Simulation summary

Crystal	Space group	experiment	Functional	Remark	Formation energy per atom [eV per atom]
tetragonal lithium calcium silicate	I4̄2m	-	PBE	-	-2.71
tetragonal Ti₃NbCN₃	P4mm	-	r2SCAN	-	-1.55
chalcopyrite zinc germanium phosphide	I4̄2d	formation enthalpy = -96.7 kJ/mol, or -0.251 eV/atom	PBE	doubtful: it includes the strain energy of another functional's geometry	-0.23
trigonal TaWGe	P3m1	-	PBEsol	-	0.26
hexagonal TaVC₂	P6̄m2	-	PBE	-	-0.38
TiNb2Ru3	P4/mmm	-	r²SCAN+rVV10	doubtful: it includes the strain energy of another functional's geometry	-0.44
hexagonal LaAuGe	P6₃mc	-	vdW-DF-C09	-	-0.88
hexagonal ReC₂	P6₃/mmc	-	PET-OMAD-S (machine-learned potential)	-	1.26